According to GGA-PBEsol, AgZn₂BO₄ (I4̄2m) has a lowest optical phonon at the zone centre (negative if imaginary) of 74.54 cm⁻¹.
According to rVV10, HfPbSe3Te (P3m1) has a lowest optical phonon at the zone centre (negative if imaginary) of 16.40 cm⁻¹.
At the r²SCAN level, Mg2AlGa3O8 (R-3m) (+1.5% shear strain between [11-20] and [1-100]) shows a lowest optical phonon at the zone centre (negative if imaginary) of 138.6 cm⁻¹, a mean electronic relative permittivity of 3.300 and a long-wavelength refractive index (mean over directions) of 1.817.
According to GGA-PBEsol, Ba₃Hf₂O₇ (I4/mmm) (ε_biax = +1.5% in the (100) plane, all other strains zero) has a lowest optical phonon at the zone centre (negative if imaginary) of 57.40 cm⁻¹, a mean electronic relative permittivity of 4.537 and a long-wavelength refractive index (mean over directions) of 2.130.
According to GFN1-xTB (tight binding), titanium diselenide (TiSe₂) (Pbcn) (-2.4% (001) biaxial strain) (remark: doubtful: it relaxed to a cell whose proportions differ from the given one's by over 8%) has a lowest optical phonon at the zone centre (negative if imaginary) of 64.64 cm⁻¹.
According to r²SCAN, In₂BN₂As (P3m1) has a lowest optical phonon at the zone centre (negative if imaginary) of -277.6 cm⁻¹.
At the r²SCAN level, ZnHgS₂ (Pmn2₁) (ε_biax = +1.5% in the (001) plane, all other strains zero) shows a lowest optical phonon at the zone centre (negative if imaginary) of 19.92 cm⁻¹.
At the GGA-PBEsol level, CaPbTe₂ (R3̄m) shows a lowest optical phonon at the zone centre (negative if imaginary) of 60.27 cm⁻¹, a mean electronic relative permittivity of 11.02, a mean lattice thermal conductivity at 300 K of 2.385 W/(m K), a lattice thermal conductivity along the c axis at 300 K of 2.431 W/(m K), a mean lattice thermal conductivity at 300 K with a single isotope of each element of 2.406 W/(m K) and a long-wavelength refractive index (mean over directions) of 3.319.
At the DFT-LDA level, PbSnTe2 (R3m) (+2.4% uniaxial strain along [1-100]) shows a lowest optical phonon at the zone centre (negative if imaginary) of 48.39 cm⁻¹.
At the GGA-PBEsol level, CdZn₃Hg₂S₅Se (Cm) (at the lattice parameters of MgZn₃Hg₂S₅Se) shows a lowest optical phonon at the zone centre (negative if imaginary) of 13.76 cm⁻¹.
According to r²SCAN+rVV10, ZrSSe (Pmn2₁) (at the lattice parameters of TiSSe) has a lowest optical phonon at the zone centre (negative if imaginary) of 24.86 cm⁻¹.
At the GGA-PBEsol level, Zn₄S₃Se (P4̄m2) (under an applied pressure of 4 GPa) shows a lowest optical phonon at the zone centre (negative if imaginary) of 61.55 cm⁻¹, a mean electronic relative permittivity of 6.388, a long-wavelength refractive index (mean over directions) of 2.527 and a birefringence (extraordinary less ordinary index) of -0.005.